OFR2 run on TiMoGe [Pnma] finished: V/N = 16 Å³ per atom
MS-B86bl run on corundum-type V2O3 [R-3c, No. 167], +0.5% biaxial strain in the (11-20) plane finished: net spin moment = 0.8 μB per atom
rVV10 run on GeBr4 [I-42m], at 1.5 GPa (remark: doubtful) finished: electron band mass = 0.89 m_e
PET-OMAD-S (machine-learned potential) run on Ga5Al2As4P3 [R3m] finished: modulus of rigidity (Hill average) = 39.67 GPa, Young's modulus E in the Hill approximation = 100.3 GPa, second-order elastic constant C11 = 132.3 GPa, second-order elastic constant C12 = 45.16 GPa, second-order elastic constant C13 = 35.73 GPa, second-order elastic constant C33 = 140.1 GPa
r2SCAN run on Co6N [P-31m], spins ferromagnetic finished: near-Fermi-level density of states (DOS, window half-width ≈ 0.2 eV) = 0.805 states/eV per atom, spin polarization near E_F = -54.52 %, maximum local spin moment = 1.852 Bohr magnetons
HSE06 run on ordered In0.2Al0.8P0.2Sb0.8 [I-4, No. 82] finished: calculated minimum vertical band gap = 2.059 eV
HSE06 run on TiZnSn [P63/mmc, No. 194] finished: calculated band gap E_g = 0.0 eV
mBEEF run on CoPd2Zn [P4mm, No. 99] finished: near-Fermi-level density of states (DOS, window half-width ≈ 0.2 eV) = 0.506 states/eV per atom, avg. Fermi velocity v_F = 4.681 10⁵ m/s, spin polarization near E_F = -25.41 %, maximum local spin moment = 1.929 Bohr magnetons
PBEsol run on MoRu4Cu [I422, No. 97] finished: V/N = 14 Å³ per atom
PBEsol run on SrCuO6I [P-31c, No. 163], -1% biaxial strain in the (0001) plane (remark: doubtful: the average over energy may be far from the value at the Fermi level itself, and can even change the other way) finished: near-Fermi-level density of states (DOS, window half-width ≈ 0.4 eV) = 0.555 states/eV per atom
TASK run on vacancy-ordered double perovskite Rb2SeBr6 [Fm-3m], -2.4% uniaxial strain along [111] (remark: doubtful) finished: electron band mass = 0.56 m_e
r2SCAN run on AgCuBi [I4/mmm, No. 139], on the lattice of AgCuSn finished: near-Fermi-level density of states (DOS, window half-width ≈ 0.2 eV) = 0.379 states/eV per atom
B1WC run on Sc2In2SeS5 [Cm] finished: calculated minimum vertical band gap = 1.950 eV
r2SCAN+D3(BJ) run on WMo2NbSe8 [P3m1, No. 156] (remark: without LO-TO splitting) finished: highest optical phonon frequency at Γ = 349 cm^-1
BLYP run on CsKInBi [R3m, No. 160], at 1 GPa finished: calculated band gap E_g = 0.5 eV
r2SCAN run on Na2WBr6 [Fm-3m, No. 225] finished: formation energy = -1.1 eV per atom